First-principles data

formula	space group	functional	result
CaNb4O6	P4/mmm, tetragonal	DFT-HSE06	density 6.15 g/cm³; energy above competing phases 96 meV/atom
Gd3Y5O12	P1, triclinic	DFT-r2SCAN	theoretical band gap 4.24 eV
NbTe2	P63/mmc	r2SCAN+rVV10	exfoliation energy 22.3 meV/Å²; exfoliation energy without the dispersion term 4.86 meV/Å²
Ba8InCr7F40	P1, triclinic	r2SCAN+U	bulk modulus 48 GPa